compound; case; method; remark; nearest-neighbor distance of Sr [Å]
Sr interstitial in carbon-doped oxide (SiCOH) with CH3:Si = 2:3; defect charge +2, energetically preferred site of each cell, arithmetic mean over cells; DFT (r2SCAN); "this method missed its lab check; the glass is a bond-switching model"; 2.55
interstitial Sr in amorphous InGaZnO4; defect charge +2, energetically preferred site of each cell, arithmetic mean over cells; DFT (r2SCAN); "this method missed its lab check; a learned potential made the glass"; 2.39
interstitial Sr atom in organosilicate glass (SiCOH) with a single methyl group per Si; defect charge +2, energetically preferred site of each cell, arithmetic mean over cells; DFT (r2SCAN); "this method missed its lab check; the glass is a bond-switching model"; 2.52
interstitial Sr in a-SiCN:H with 39 at.% H; defect charge +2, energetically preferred site of each cell, arithmetic mean over cells; DFT (r2SCAN); "this method missed its lab check; the glass is a bond-switching model"; 2.49